{"formula": "In2GaSb3", "sg": "Imm2", "case": "+1.6% uniaxial strain along [010]", "xc": "GGA-PBEsol", "energy relative to the unstrained cell [meV/atom]": 1.399, "uniaxial stress, positive in tension [GPa]": 1.004}
{"formula": "SnGe5N8", "sg": "Pm, #6", "case": "-1.2% isotropic strain within the (001) plane", "xc": "r²SCAN", "energy relative to the unstrained cell [meV/atom]": 3.968, "mean in-plane stress, positive in tension [GPa]": -3.650}
{"formula": "GeSi4", "sg": "R3m", "case": "+1.5% uniaxial strain along [11-20]", "xc": "SevenNet-l3i5 (machine-learned potential)", "energy relative to the unstrained cell [meV/atom]": 1.746, "uniaxial stress, positive in tension [GPa]": 1.775}
{"formula": "MnFeCo3Ni3", "sg": "P-4m2, #115", "case": "+2% isotropic strain within the (001) plane", "xc": "MEAM (force field)", "energy relative to the unstrained cell [meV/atom]": 6.493, "mean in-plane stress, positive in tension [GPa]": 4.452}
{"formula": "SnSi7", "sg": "R3, #146", "case": "-1.5% isotropic strain within the (11-20) plane", "xc": "GFN1-xTB (tight binding)", "energy relative to the unstrained cell [meV/atom]": 4.821, "mean in-plane stress, positive in tension [GPa]": -2.537}
{"formula": "BAs", "sg": "P63/mmc", "case": "-3% biaxial strain in the (0001) plane", "xc": "r²SCAN+rVV10", "energy relative to the unstrained cell [meV/atom]": 52.49, "mean in-plane stress, positive in tension [GPa]": -16.36}
{"formula": "Sn3Ge3As8", "sg": "R3, #146", "case": "-3% strain along the [0001] axis, no transverse cell relaxation", "xc": "GGA-PBE", "energy relative to the unstrained cell [meV/atom]": 5.851, "uniaxial stress, positive in tension [GPa]": -2.393}
{"formula": "ScGaN2", "sg": "R-3m, #166", "case": "+0.5% isotropic strain within the (0001) plane", "xc": "PET-MAD-S 1.6 (machine-learned potential)", "energy relative to the unstrained cell [meV/atom]": 0.861, "mean in-plane stress, positive in tension [GPa]": 2.645}
{"formula": "In2MnFeO6", "sg": "P-6m2", "case": "+1.5% biaxial strain in the (0001) plane", "xc": "PET-OMat-S (machine-learned potential)", "energy relative to the unstrained cell [meV/atom]": 4.660, "mean in-plane stress, positive in tension [GPa]": 3.942}
{"formula": "SbBiN2O", "sg": "Cc, #9", "case": "+1.8% shear deformation between [010] and [001]", "xc": "GGA-PBEsol", "energy relative to the unstrained cell [meV/atom]": 0.437, "shear stress [GPa]": 0.495}
{"formula": "SnWO5", "sg": "Pm, #6", "case": "-2.4% [001] uniaxial strain", "xc": "SevenNet-l3i5 (machine-learned potential)", "energy relative to the unstrained cell [meV/atom]": 2.419, "uniaxial stress, positive in tension [GPa]": -2.241}
{"formula": "LaScTa2O8", "sg": "Cm", "case": "-1.5% uniaxial strain along [001]", "xc": "GGA-PBEsol", "energy relative to the unstrained cell [meV/atom]": 1.431, "uniaxial stress, positive in tension [GPa]": -2.111}
{"formula": "PbZn3Se2Te2", "sg": "Cm, #8", "case": "-1.2% isotropic strain within the (010) plane", "xc": "SevenNet-l3i5+D3(BJ) (machine-learned potential)", "energy relative to the unstrained cell [meV/atom]": 1.357, "mean in-plane stress, positive in tension [GPa]": -0.644}
{"formula": "TaNb7N8", "sg": "Fmm2, #42", "case": "-1% [001] uniaxial strain", "xc": "PET-MAD-S 1.6 (machine-learned potential)", "energy relative to the unstrained cell [meV/atom]": 1.443, "uniaxial stress, positive in tension [GPa]": -4.401}
{"formula": "SrMgS2", "sg": "R-3m, #166", "case": "+1% [11-20] uniaxial strain", "xc": "PET-MAD-S 1.6 (machine-learned potential)", "energy relative to the unstrained cell [meV/atom]": 0.529, "uniaxial stress, positive in tension [GPa]": 0.792}
{"formula": "MgZnHfSnO6", "sg": "R3, #146", "case": "+1.2% [0001] uniaxial strain", "xc": "SCAN", "energy relative to the unstrained cell [meV/atom]": 0.990, "uniaxial stress, positive in tension [GPa]": 2.611}
{"formula": "Hf4ZrSe10", "case": "sheet, +1.2% biaxial strain in its plane", "xc": "r²SCAN", "energy relative to the unstrained cell [meV/atom]": 3.104, "mean in-plane stress, positive in tension [N/m]": 1.032}
{"formula": "Al2AsSb", "sg": "R3m", "case": "+1.5% biaxial strain in the (0001) plane, other dimensions held", "xc": "GGA-PBE", "energy relative to the unstrained cell [meV/atom]": 4.847, "mean in-plane stress, positive in tension [GPa]": 1.917}
{"formula": "alpha-SnO", "sg": "P4/nmm", "case": "+1% biaxial strain in the (001) plane", "xc": "PBE+D3(BJ)", "energy relative to the unstrained cell [meV/atom]": 1.505, "mean in-plane stress, positive in tension [GPa]": 1.593}
{"formula": "Al3InN4", "sg": "I4/mmm", "case": "-1.2% uniaxial strain along [001]", "xc": "SevenNet-l3i5 (machine-learned potential)", "energy relative to the unstrained cell [meV/atom]": 1.118, "uniaxial stress, positive in tension [GPa]": -3.100}
{"formula": "TiO2", "sg": "P3_221, #154", "case": "+2.4% biaxial strain in (0001), no Poisson relaxation", "xc": "PET-OMAD-S (machine-learned potential)", "energy relative to the unstrained cell [meV/atom]": 10.79, "mean in-plane stress, positive in tension [GPa]": 3.633}
{"formula": "InGa2N3", "sg": "Cm, #8", "case": "-3% isotropic strain within the (001) plane", "xc": "GFN1-xTB (tight binding)", "energy relative to the unstrained cell [meV/atom]": 14.99, "mean in-plane stress, positive in tension [GPa]": -5.879}
{"formula": "Li2TaNbS6", "sg": "R-3, #148", "case": "-1.5% [0001] uniaxial strain", "xc": "SevenNet-0 (machine-learned potential)", "energy relative to the unstrained cell [meV/atom]": 1.249, "uniaxial stress, positive in tension [GPa]": -1.368}
{"formula": "In2GaAlO6", "sg": "Cm, #8", "case": "-1.2% [100] uniaxial strain", "xc": "MACE-MPA-0 (machine-learned potential)", "energy relative to the unstrained cell [meV/atom]": 0.508, "uniaxial stress, positive in tension [GPa]": -1.129}
{"formula": "Mn3Fe9Co4", "sg": "Pmmm, #47", "case": "+0.75% [001] uniaxial strain", "xc": "MEAM (force field)", "energy relative to the unstrained cell [meV/atom]": 0.213, "uniaxial stress, positive in tension [GPa]": 0.771}
{"formula": "CuAu-type InGaP2", "case": "+2% isotropic strain within the (001) plane", "xc": "PET-OMat-S (machine-learned potential)", "energy relative to the unstrained cell [meV/atom]": 5.794, "mean in-plane stress, positive in tension [GPa]": 1.909}
{"formula": "Hf2WTiO8", "sg": "C2/m, #12", "case": "+0.8% isotropic strain within the (010) plane", "xc": "PET-MAD-S 1.6 (machine-learned potential)", "energy relative to the unstrained cell [meV/atom]": 1.263, "mean in-plane stress, positive in tension [GPa]": 2.279}
{"formula": "GeSi7", "sg": "P-43m", "case": "-3.6% biaxial strain in the (001) plane", "xc": "Tersoff (force field)", "energy relative to the unstrained cell [meV/atom]": 24.32, "mean in-plane stress, positive in tension [GPa]": -5.406}
{"formula": "NbOI2", "sg": "C2, #5", "case": "-2% [001] uniaxial strain", "xc": "r²SCAN+rVV10", "energy relative to the unstrained cell [meV/atom]": 3.255, "uniaxial stress, positive in tension [GPa]": -1.967}
{"formula": "AlB5N6", "sg": "P-62m, #189", "case": "+4.5% biaxial strain in (0001), no Poisson relaxation", "xc": "PET-OMAD-S+D3(BJ) (machine-learned potential)", "energy relative to the unstrained cell [meV/atom]": 105.2, "mean in-plane stress, positive in tension [GPa]": 36.49}
{"formula": "Hf2S", "sg": "P6_3/mmc, #194", "case": "-2.4% isotropic strain within the (0001) plane", "xc": "SevenNet-l3i5 (machine-learned potential)", "energy relative to the unstrained cell [meV/atom]": 12.56, "mean in-plane stress, positive in tension [GPa]": -4.215}
{"formula": "LuNi2B2C", "sg": "I4/mmm, #139", "case": "+1% isotropic strain within the (110) plane", "xc": "PET-OMat-S (machine-learned potential)", "energy relative to the unstrained cell [meV/atom]": 2.569, "mean in-plane stress, positive in tension [GPa]": 3.891}